DFT results

compound & space group & theory & remark & formation energy from the elements [eV atom⁻¹] & experimental value \\
\hline
monoclinic GeSiO4 & No. 5 & r2SCAN & doubtful: it includes the strain energy of another functional's geometry & -2.38 & - \\
monoclinic Sn2Cu5Ag & No. 6 & PBEsol & - & 0.00 & - \\
SrAl2SnO6 & I-42m & SevenNet-l3i5 (machine-learned potential) & - & -2.44 & - \\
rhombohedral InNi4Mn2Sb & No. 166 & PET-OMat-S (machine-learned potential) & - & -0.13 & - \\
trigonal Zn4CdMgO6 & No. 156 & PBE & doubtful: it includes the strain energy of another functional's geometry & -1.52 & - \\
MnFe2Ni9 & Cmmm & BLYP & doubtful: it includes the strain energy of another functional's geometry & -0.07 & - \\
orthorhombic VTi2WSe8 & No. 35 & LDA & - & -0.71 & - \\
anatase TiO2 & I41/amd & PBE & doubtful: it includes the strain energy of another functional's geometry & -3.02 & formation enthalpy -3.22 eV/atom (anatase) \\